Calculated properties

| crystal | space group | functional | remark | net spin moment [μ_B/atom] |
|---|---|---|---|---|
| Li24Nb7WO32 | Cm | HSEsol | the magnetic order is undecided | 0.02 |